Simulation summary

At the MACE-MPA-0 (machine-learned potential) level, Mn$_5$NiSnGe (Amm2) (uniaxially strained by -1.5% along [001]) shows an E$_{strain}$ of 1.299 meV atom⁻¹ and a uniaxial stress σ (positive in tension) of -2.047 GPa.

According to PET-OMAD-S+D3(BJ) (machine-learned potential), BaSrTi2O6 (Amm2) (+1% biaxial strain in the (001) plane) has an E$_{strain}$ of 2.774 meV atom⁻¹ and a mean biaxial stress (tension positive) of 3.613 GPa.

At the MACE-MPA-0 (machine-learned potential) level, TiNb2Mo5 (Cm) (-2.4% biaxial strain in the (001) plane, other dimensions held) shows an E$_{strain}$ of 37.58 meV atom⁻¹ and a mean biaxial stress (tension positive) of -16.32 GPa.

At the DFT (LDA) level, CdZnO$_2$ (R3m) ((10-10) biaxial strain, ε = +3%) shows an E$_{strain}$ of 11.22 meV atom⁻¹ and a mean biaxial stress (tension positive) of 4.544 GPa.

According to DFT-PBEsol, KSrZrNbO$_6$ (P4/nmm) (+2.25% equibiaxial strain in (001), other strain components zero) has an E$_{strain}$ of 16.91 meV atom⁻¹ and a mean biaxial stress (tension positive) of 8.743 GPa.

At the SevenNet-l3i5 (machine-learned potential) level, Ga$_5$P$_4$As (R3m) (uniaxially strained by -1.6% along [1-100]) shows an E$_{strain}$ of 1.696 meV atom⁻¹ and a uniaxial stress σ (positive in tension) of -1.583 GPa.

At the PET-OMAD-S (machine-learned potential) level, a sheet of Sn4S5Se3 (+1% uniaxial strain in its plane, at right angles to a shortest lattice vector, other dimensions held) shows an E$_{strain}$ of 0.813 meV atom⁻¹ and a 2D uniaxial stress σ (positive in tension) of 0.641 N/m.

At the DFT-PBEsol level, HfZrTiGeO8 (I-4) (+1.5% uniaxial strain along [001], other dimensions held) shows an E$_{strain}$ of 2.117 meV atom⁻¹ and a uniaxial stress σ (positive in tension) of 4.700 GPa.

According to DFT-PBEsol, LaBrCl$_2$ (Pm) (uniaxially strained by +1.5% along [100]) has an E$_{strain}$ of 0.622 meV atom⁻¹ and a uniaxial stress σ (positive in tension) of 0.485 GPa.

At the GFN1-xTB (tight binding) level, Al2AsP (P-4m2) (-1.5% uniaxial strain along [110]) shows an E$_{strain}$ of 0.868 meV atom⁻¹ and a uniaxial stress σ (positive in tension) of -0.844 GPa.

At the PET-MAD-S 1.6 (machine-learned potential) level, NbPSe (Immm) (uniaxially strained by +3% along [010], zero transverse strain) shows an E$_{strain}$ of 5.925 meV atom⁻¹ and a uniaxial stress σ (positive in tension) of 2.708 GPa.

At the PET-MAD-S 1.6 (machine-learned potential) level, an isolated sheet of GeBiSbTe₄ (in-plane uniaxial ε = +1%, ⊥ shortest lattice translation) shows an E$_{strain}$ of 0.480 meV atom⁻¹ and a 2D uniaxial stress σ (positive in tension) of 0.681 N/m.